Computed values

At the DFT (r2SCAN) level, Cr6 Ge6 Y1(10-11) in P6/mmm, #191 (11.6 Å film) shows an average nearest-neighbour interatomic distance of 2.477 angstrom, a geometric slab thickness excluding atomic radii of 10.68 angstrom and a shortest interatomic contact of 2.295 angstrom.
According to DFT (r2SCAN), the (110) surface of V2Ir3Al in P4/mmm (5.9 Å film) has an average nearest-neighbour interatomic distance of 2.527 angstrom, a geometric slab thickness excluding atomic radii of 4.742 angstrom and a shortest interatomic contact of 2.443 angstrom.
According to DFT (PBEsol), a slab cut parallel to the (10-10) plane of Ge1 Ni2 Y1 (about 10 Å thick (on the ordered crystal's own axes), with Co for the outermost Ni) has an average nearest-neighbour interatomic distance of 2.447 angstrom, a vertical height h between the lowest and highest atoms of 8.855 angstrom and a nearest-neighbor distance between a substituted site and the rest of the film of 2.358 angstrom.
At the DFT (r2SCAN) level, the (110) surface of Mg5Sc4 in I4/mmm (13.3 Å film) shows an average nearest-neighbour interatomic distance of 3.068 angstrom, a geometric slab thickness excluding atomic radii of 10.87 angstrom and a shortest interatomic contact of 3.009 angstrom.
According to DFT (r2SCAN), the (110) surface of Ta2MoFe in Fm-3m (6.6 Å film) (remark: doubtful) has an average nearest-neighbour interatomic distance of 2.632 angstrom, a geometric slab thickness excluding atomic radii of 4.393 angstrom and a shortest interatomic contact of 2.560 angstrom.
According to DFT (PBEsol), the (100) surface of HfFeGe in P4/nmm (9.6 Å film) has an average nearest-neighbour interatomic distance of 2.472 angstrom, a geometric slab thickness excluding atomic radii of 7.894 angstrom and a shortest interatomic contact of 2.379 angstrom.
At the hybrid DFT (HSE06) level, the (110) surface of Tl4ZrTe4 in C2/m (4.0 Å film) shows an average nearest-neighbour interatomic distance of 2.962 angstrom, a geometric slab thickness excluding atomic radii of 3.824 angstrom and a shortest interatomic contact of 2.818 angstrom.
According to DFT (r2SCAN), the (101) surface of FeCo2Al3 in P4/mmm (5.4 Å film) has an average nearest-neighbour interatomic distance of 2.401 angstrom, a geometric slab thickness excluding atomic radii of 4.644 angstrom and a shortest interatomic contact of 2.357 angstrom.
According to DFT (r2SCAN), Ga3 Pt1 Ru2(010) in Cmmm, #65 (12.7 Å film) has an average nearest-neighbour interatomic distance of 2.580 angstrom, a geometric slab thickness excluding atomic radii of 10.95 angstrom and a shortest interatomic contact of 2.520 angstrom.
At the DFT (r2SCAN) level, Co2 Si3 V1(11-20) in R3m, #160 (3.7 Å film) shows an average nearest-neighbour interatomic distance of 2.200 angstrom, a geometric slab thickness excluding atomic radii of 2.023 angstrom and a shortest interatomic contact of 2.139 angstrom.
According to DFT (PBEsol), Ba1 Gd1 O2(11-20) in R-3m, #166 (3.5 Å film) has an average nearest-neighbour interatomic distance of 2.226 angstrom, a geometric slab thickness excluding atomic radii of 2.604 angstrom and a shortest interatomic contact of 2.153 angstrom.
According to DFT (r2SCAN), Ni1 P1 Sc1(001) in Pnma, #62 (10.5 Å film) has an average nearest-neighbour interatomic distance of 2.402 angstrom, a geometric slab thickness excluding atomic radii of 9.555 angstrom and a shortest interatomic contact of 2.235 angstrom.
According to DFT (r2SCAN), the (100) surface of ramsdellite TiO2 in Pnma (18.8 Å film) has an average nearest-neighbour interatomic distance of 1.866 angstrom, a geometric slab thickness excluding atomic radii of 18.37 angstrom and a shortest interatomic contact of 1.828 angstrom.
According to DFT (r2SCAN), Al2 As1 In2 Sb3(11-20) in P3m1, #156 (8.8 Å film) has an average nearest-neighbour interatomic distance of 2.619 angstrom, a geometric slab thickness excluding atomic radii of 7.569 angstrom and a shortest interatomic contact of 2.399 angstrom.
At the DFT (r2SCAN) level, Al1 Rh8(110) in I4/mmm, #139 (22.7 Å film) shows an average nearest-neighbour interatomic distance of 2.651 angstrom, a geometric slab thickness excluding atomic radii of 20.73 angstrom and a shortest interatomic contact of 2.599 angstrom.
At the DFT (PBEsol) level, a slab cut parallel to the (110) plane of Al1 Au2 Ti1 (about 9 Å thick, with Tl for the outermost Al) shows an average nearest-neighbour interatomic distance of 2.703 angstrom, a vertical height h between the lowest and highest atoms of 8.135 angstrom and a nearest-neighbor distance between a substituted site and the rest of the film of 3.006 angstrom.
At the DFT (PBEsol) level, a slab cut parallel to the (100) plane of Hf1 O8 Ti1 V2 (about 10 Å thick (on the ordered crystal's own axes), with Se for the outermost O) shows an average nearest-neighbour interatomic distance of 1.971 angstrom, a vertical height h between the lowest and highest atoms of 10.88 angstrom and a nearest-neighbor distance between a substituted site and the rest of the film of 2.544 angstrom.
At the DFT (PBEsol) level, a slab cut parallel to the (0001) plane of Ni2 Sn3 (about 11 Å thick, with Pd for the outermost Ni) shows an average nearest-neighbour interatomic distance of 2.537 angstrom, a vertical height h between the lowest and highest atoms of 10.62 angstrom and a nearest-neighbor distance between a substituted site and the rest of the film of 2.532 angstrom.
According to hybrid DFT (HSE06), Cd2 O1 Se1(110) in I-42d, #122 (7.9 Å film) has an average nearest-neighbour interatomic distance of 2.248 angstrom, a geometric slab thickness excluding atomic radii of 6.635 angstrom and a shortest interatomic contact of 2.082 angstrom.
According to DFT (r2SCAN), the (110) surface of RuIrCu in P4/nmm (7.6 Å film) has an average nearest-neighbour interatomic distance of 2.521 angstrom, a geometric slab thickness excluding atomic radii of 5.631 angstrom and a shortest interatomic contact of 2.463 angstrom.
According to DFT (r2SCAN), In1 Mg2 N1(11-20) in R-3m, #166 (8.0 Å film) has an average nearest-neighbour interatomic distance of 2.305 angstrom, a geometric slab thickness excluding atomic radii of 6.257 angstrom and a shortest interatomic contact of 1.983 angstrom.
According to DFT (r2SCAN), Ni1 Pt2 Zn1(100) in I4/mmm, #139 (3.9 Å film) has an average nearest-neighbour interatomic distance of 2.559 angstrom, a geometric slab thickness excluding atomic radii of 2.321 angstrom and a shortest interatomic contact of 2.540 angstrom.
At the hybrid DFT (HSE06) level, the (001) facet of marrite (AgPbAsS3) (3.6 Å film) shows an average nearest-neighbour interatomic distance of 2.389 angstrom, a geometric slab thickness excluding atomic radii of 2.039 angstrom and a shortest interatomic contact of 2.268 angstrom.
According to DFT (r2SCAN), the (110) surface of Sc5Ir4Pd in P4/mmm (8.9 Å film) has an average nearest-neighbour interatomic distance of 2.722 angstrom, a geometric slab thickness excluding atomic radii of 6.944 angstrom and a shortest interatomic contact of 2.651 angstrom.
According to hybrid DFT (HSE06), Al1 In1 Sr1 Te4(100) in P4/nbm, #125 (8.2 Å film) has an average nearest-neighbour interatomic distance of 2.766 angstrom, a geometric slab thickness excluding atomic radii of 7.286 angstrom and a shortest interatomic contact of 2.621 angstrom.
At the r²SCAN+D3(BJ) level, a freestanding sheet of Br3 Y1 in R-3, #148 (2 layers) shows an average nearest-neighbour interatomic distance of 2.797 angstrom, a vertical height h between the lowest and highest atoms of 9.589 angstrom and a mean interlayer d-spacing of 6.397 angstrom.
At the DFT (PBEsol) level, In2 Sn7(10-10) in P-31m, #162 (9.8 Å film) shows an average nearest-neighbour interatomic distance of 3.082 angstrom, a geometric slab thickness excluding atomic radii of 7.908 angstrom and a shortest interatomic contact of 3.030 angstrom.
According to DFT (r2SCAN), Ge1 Nb4 Se8(001) in F-43m, #216 (15.6 Å film) has an average nearest-neighbour interatomic distance of 2.495 angstrom, a geometric slab thickness excluding atomic radii of 13.56 angstrom and a shortest interatomic contact of 2.452 angstrom.
According to DFT (r2SCAN), the (110) surface of Rb2SiF6 in Fm-3m (8.9 Å film) has an average nearest-neighbour interatomic distance of 1.968 angstrom, a geometric slab thickness excluding atomic radii of 8.209 angstrom and a shortest interatomic contact of 1.680 angstrom.
At the hybrid DFT (HSE06) level, the (010) surface of Ba2SbSnP in P21/m (6.9 Å film) shows an average nearest-neighbour interatomic distance of 2.854 angstrom, a geometric slab thickness excluding atomic radii of 5.340 angstrom and a shortest interatomic contact of 2.471 angstrom.
According to DFT (r2SCAN), Hf6 N1 Zr2(111) in Fm-3m, #225 (10.3 Å film) has an average nearest-neighbour interatomic distance of 2.398 angstrom, a geometric slab thickness excluding atomic radii of 7.639 angstrom and a shortest interatomic contact of 2.192 angstrom.
According to DFT (r2SCAN), the (110) surface of MgZn3O4 in Cmcm (11.0 Å film) has an average nearest-neighbour interatomic distance of 1.900 angstrom, a geometric slab thickness excluding atomic radii of 8.753 angstrom and a shortest interatomic contact of 1.847 angstrom.